Computed values

Compound	Space group	Functional	Volume [Å³ per atom]
KNi2AlO6	P-31m	r2SCAN+rVV10	13